Computed values

tetragonal LaMnTiPb₂ [I4̄m2] was studied in DFT (LDA) (remark: not the ground state; doubtful), where its net moment equals 0.39 μB/atom.
monoclinic CdHfNbC [P2/m] was studied in optB88-vdW, where its density of states within about 0.2 eV of the Fermi level equals 0.582 states/eV per atom.
monoclinic Ti₄Pd₃Au [Pm] was studied in DFT (PBEsol), where its energy of formation equals -0.50 eV/atom.
C4Br6 [C2/m] was studied in DFT (LDA) (remark: doubtful: it includes the strain energy of another functional's geometry), where its energy of formation equals 0.26 eV/atom.
Within DFT (r2SCAN), tetragonal Ta₃Ir₄Co [P4/mmm] (fixed Ta₃Ir₄Al cell) is found to have a density of states within about 0.2 eV of the Fermi level of 0.836 states/eV per atom, a spin polarisation near the Fermi level of -18.57 % and a largest spin moment on one atom of 2.255 μB.
Within GW (G0W0@HSE06), trigonal HfSn₂PtS₈ [P3m1] (under biaxial strain of +2.4% in the (0001) plane) is found to have a calculated smallest direct gap of 2.356 eV and a median energy of the optical transitions of 5.580 eV.
Within revTPSS, Pb2LaNbO6 [C2/m] is found to have a calculated smallest direct gap of 2.039 eV.
tetragonal FeHf₂Ga₂ [P4/mbm] was studied in PET-OMat-S (machine-learned potential) (remark: without LO-TO splitting), where its top optical phonon equals 272 cm-1.
tetragonal Hf₈W [I4/mmm] was studied in DFT (r2SCAN), where its lowest optical phonon at the zone centre (negative if imaginary) equals -56.36 cm⁻¹.
Within hybrid DFT (HSE06), hexagonal Fe₃As [P6₃/mmc] (remark: without LO-TO splitting) is found to have a top optical phonon of 269 cm-1.
trigonal Li₂TeCl₆ [P3̄1c] was studied in rev-vdW-DF2, where its energy of formation equals -1.31 eV/atom.
Within DFT (PBEsol), monoclinic Ca₂Ti₂SnO₈ [C2/m] is found to have an elastic Debye temperature of 458.4 K.